Computed values

[r²SCAN+rVV10] AgSiTe₂ [P4/nmm]: net moment = 0.0 μB/atom
[PBEsol] Mn₉FeZnAl₄B₁₀ (104) surface [Amm2]: surface energy = 2.5 J/m2
[r²SCAN] CaIrO₃F [Pn3̄]: net moment = 0.0 μB/atom
[r²SCAN] BaSnMoO₆ [P1̄]: energy of formation = -2.4 eV/atom
[r²SCAN+rVV10] SnSb₂O₇ [C222₁]: density = 6.72 g/cm³, cohesive energy = 4.47 eV/atom
[anisotropic Eliashberg theory in r²SCAN] V₃B₄ [Immm]: superconducting temperature by anisotropic Eliashberg theory in r2SCAN = 0.0 K
[r²SCAN] LAO [P2₁/m]: calculated band gap = 4.8 eV; vs experiment: LaAlO3 (amorphous): band gap 5.6 eV
[r²SCAN] MoCr2Al8 [C2/m]: largest atomic moment = 2.57 μB, magnetisation = 0.00 T, size of the spin polarisation at Fermi level = 0.00 %, lead of parallel spins over the best other order = -137 meV per magnetic atom
[PBEsol] Sc₂WOs₄IrB₂ [P4/mbm]: volume = 13 Å³/atom
[r²SCAN] Sn2ClF3 [P213]: density = 4.57 g/cm³, energy above competing phases = -16 meV/atom, cohesive energy = 3.86 eV/atom
[r²SCAN+U] VTcO₄ [I4₁md], without spin polarization: bulk modulus = 273 GPa
[r²SCAN+rVV10] FeScAlCrTe₆ [P2₁/m]: calculated band gap = 0.0 eV
[r²SCAN] Cd₈O₇Te [Fm3̄m]: shear modulus = 39 GPa, Young's modulus = 106 GPa
[r²SCAN] Li3Co3Ga4 [P-3] (remark: the magnetic order is undecided): largest atomic moment = 1.87 μB, magnetisation = 0.40 T, size of the spin polarisation at Fermi level = 15 %, lead of parallel spins over the best other order = 0.0 meV per magnetic atom
[r²SCAN+rVV10] Cs₄Cd₅PdS₈ (001) surface [C2] (remark: may be polar): surface energy = 0.8 J/m2
[r²SCAN] ZnBeSi₂N₄ [I4̄]: shear modulus = 151 GPa, Young's modulus = 370 GPa
[r²SCAN+U] CoNbF₆ [Pc]: energy of formation = -2.9 eV/atom
[r²SCAN] Cu4GeO4 [P4/mmm]: net moment = 0.0 μB/atom
[HSE06] Cu2NOF5 [Cc]: mean altermagnetic splitting in HSE06 = 0.073 eV
[r²SCAN+U] BiWO₄ [P1̄]: density = 9.38 g/cm³
[r²SCAN] BaZn2AsP [P21/c]: density = 5.38 g/cm³, cohesive energy = 3.05 eV/atom
[r²SCAN] BaSrCrRuO6 [P63mc]: energy of formation = -2.4 eV/atom
[r²SCANh] CaVO₂ [R3̄m]: calculated least direct gap = 3.04 eV, density = 4.44 g/cm³
[r²SCAN] sodium tellurite (011) surface [P2₁/c]: surface energy = 0.2 J/m2
[r²SCAN] PbGe2O6 [P-31m]: energy of formation = -1.5 eV/atom
[r²SCAN] AgGaS2 [P21/c], (102) surface (remark: perhaps lowered by a distortion): surface energy = 0.4 J/m2
[r²SCAN+rVV10] RuSbTe₄ [Pm]: density = 7.15 g/cm³, energy above competing phases = 53 meV/atom, cohesive energy = 3.46 eV/atom, states at Fermi level = 0.10 per eV per atom
[r²SCAN] Ni3Mo8N12 [P-31m] (remark: the magnetic order is undecided): net moment = 0.1 μB/atom
[r²SCAN] γ2-Mn5Al8 [R3m]: energy of formation = -0.2 eV/atom; vs experiment: formation enthalpy -40.8 kcal/mol (298 K)
[r²SCAN+rVV10] AuScGeO₅ [P2₁2₁2₁]: energy of formation = -2.0 eV/atom
[r²SCAN+rVV10] CdGaAsO [R3]: volume = 19 Å³/atom
[r²SCAN+rVV10] GeSeS3 [C2]: energy of formation = -0.1 eV/atom